DFT results

CdPbBi₂ in No. 166 / PBE / crystal density: 9.50 g/cm^3 / energy relative to competing phases: 99 meV atom⁻¹ / cohesive energy: 2.09 eV per atom / N(EF): 0.62 per eV per atom
Ba₄Ag₃ in No. 220 / r2SCAN+rVV10 / crystal density: 5.42 g/cm^3 / energy relative to competing phases: 39 meV atom⁻¹ / cohesive energy: 2.80 eV per atom / N(EF): 1.01 per eV per atom